Al$_3$GaPNAs$_2$ (Amm2, No. 38) | vdW-DF-cx | ΔH$_{mix}$ relative to Al$_3$GaN$_2$As$_2$ (Amm2) and Al$_3$GaP$_2$As$_2$ (Amm2): 80.85 meV atom⁻¹